Calculated properties

| compound | symmetry | case | functional | remark | result | measured |
|---|---|---|---|---|---|---|
| Ti3SiC | Cmcm | - | DFT-r2SCAN | - | shear modulus μ 114 GPa; elastic modulus 281 GPa | - |
| Al2SeF4 | P21 | - | r2SCAN+rVV10 | - | D_calc 3.22 g/cm^3; energy relative to the most stable decomposition products 57 meV/atom; crystal binding energy relative to isolated atoms 5.12 eV per atom | - |
| YAg2O4 | C2/c | - | DFT-r2SCAN | - | ΔHf -1.50 eV per atom | - |
| CdI2Cl3 | P-1 | - | r2SCAN+rVV10 | - | net magnetization 0.00 μB per atom | - |
| ScCoNi4 | F-43m | - | DFT-r2SCAN | - | D_calc 7.63 g/cm^3; energy relative to the most stable decomposition products 64 meV/atom; crystal binding energy relative to isolated atoms 4.77 eV per atom; density of states at the Fermi energy 0.78 per eV per atom | - |
| CaNiO2 | Pmmn | - | r2SCAN+U | - | average volume per atom 11.8 Å³ per atom | - |
| AuRhGe2S6 | Pm | - | r2SCAN+rVV10 | - | ΔHf -0.38 eV per atom | - |
| CuHfF2 | P1 | - | DFT-r2SCAN | - | average volume per atom 13.0 Å³ per atom | - |
| ZnSnO | P3m1 | - | r2SCAN+rVV10 | - | ΔHf -1.04 eV per atom | - |
| Lu4FeCo3C4 | P42/mmc | - | DFT-r2SCAN | - | calculated electronic band gap 0.00 eV | - |
| LiCo3C | Pm-3m | - | DFT-r2SCAN | - | net magnetization 0.91 μB per atom | - |
| Sc3Ge2 | I-42d | - | DFT-r2SCAN | - | calculated electronic band gap 0.00 eV | - |
| (211)-oriented TiW7 surface | Im-3m | - | DFT-r2SCAN | - | surface energy γ 3.65 J/m2 | - |
| Ni2Pd6Te | I4/mmm | - | DFT-r2SCAN | the magnetic order is undecided | net magnetization 0.32 μB per atom | - |
| MnZrO3 | R3c | - | r2SCANh | - | average volume per atom 12.1 Å³ per atom | - |
| Zr2Te3F2 | C2/m | - | r2SCAN+rVV10 | - | ΔHf -2.04 eV per atom | - |
| Mn2N | I41/amd | - | DFT-r2SCAN | - | bulk modulus K 93 GPa | - |
| Rb2CuVO4 | Pnma | - | DFT-r2SCAN | - | average volume per atom 19.5 Å³ per atom | - |
| Ti4NiSi | P4/mcc | - | DFT-r2SCAN | - | average volume per atom 15.2 Å³ per atom | - |
| NbMnSi | P-62m | double counting: fixed, bands: pbesol, kelvin: 600 | PBEsol+DMFT at 600 K with a fixed double counting | - | smaller of the magnetic-ion shares of the valence and conduction band edge states in DMFT, taken as 0 when no gap exists or a wide band sets it 0.00 % | - |
| Cu3SiTe | P213 | - | r2SCAN+rVV10 | - | average volume per atom 17.3 Å³ per atom | - |
| CsMoO3F | P-421m | - | DFT-PBEsol | - | ΔHf -2.30 eV per atom | - |
| Ca5CAs2 | P212121 | - | DFT-r2SCAN | - | net magnetization 0.00 μB per atom | - |
| Ag2RhSiSe5 | P-1 | - | r2SCAN+rVV10 | - | D_calc 6.18 g/cm^3; energy relative to the most stable decomposition products 33 meV/atom; crystal binding energy relative to isolated atoms 3.75 eV per atom | - |
| Ag2HgGeTe4 | I-4 | - | r2SCAN+D4 | - | D_calc 6.51 g/cm^3; energy relative to the most stable decomposition products -2 meV/atom | - |
| Mg4SnO5 | C2/m | - | r2SCAN+rVV10 | - | D_calc 4.38 g/cm^3; energy relative to the most stable decomposition products 118 meV/atom; crystal binding energy relative to isolated atoms 5.09 eV per atom | - |
| Ni13Pt2 | P-1 | (100) surface | DFT-r2SCAN | - | vacuum work function 4.45 eV | - |
| Y3IrO6 | R-3 | - | DFT-r2SCAN | - | bulk modulus K 104 GPa | - |
| Mg2NiTi5N8 | C2/m | - | PBEsol+DMFT at 600 K with a fixed double counting | - | smaller of the magnetic-ion shares of the valence and conduction band edge states in DMFT, taken as 0 when no gap exists or a wide band sets it 0.00 % | - |
| ScTiIr2 | Fm-3m | - | DFT-r2SCAN | - | net magnetization 0.17 μB per atom | - |
| MgGeO3 | P21/m | - | DFT-r2SCAN | - | ΔHf -2.13 eV per atom | MgGeO3 (phase not stated): formation enthalpy -1208.3 kJ/mol (298 K) |
| Co5TeO8 | R-3m | - | r2SCAN+U+rVV10 | - | site magnetic moment (max.) 2.55 Bohr magnetons; Js 0.22 T; E(lowest non-FM order) − E(FM) -27.1 meV per magnetic atom | - |